First-principles data

HSE06@PBE gives GeSi5C6 (Cm) a calculated smallest direct gap of 2.530 eV.

PBEsol gives MoCo3GeSi3 (R3) a volume of 12.0 Å³/atom.